DFT results

compound & symmetry & functional & remark & energy relative to the composition-weighted average of PbS and PbTe in their Fm3̄m forms [meV per atom] \\
\hline
Pb₂TeS & P4/mmm & PBEsol & doubtful: the cell and its end members may not have kept one structure & 90.66 \\
Pb₄TeS₃ & Pm3̄m & LDA (VWN) & doubtful: it includes the strain energy of another functional's geometry & 72.53 \\
Pb₄Te₃S & Pm3̄m & PBEsol & doubtful: the cell and its end members may not have kept one structure & 61.42 \\